Computed values

* MgYIn2O in P4/mmm: WC (remark: doubtful: it includes the strain energy of another functional's geometry) energy relative to the composition-weighted average of MgY3O and MgIn3O in their Pm-3m forms -271.3 meV atom⁻¹